Simulation summary

Task: estimate the r2SCAN+U result for triclinic Cu1 F6 Mn1 Rb1 (P-1, No. 2) (remark: the magnetic order is undecided).
Answer: largest atomic moment 4.25 μB, magnetisation 0.26 T and lead of parallel spins over the best other order -9 meV per magnetic atom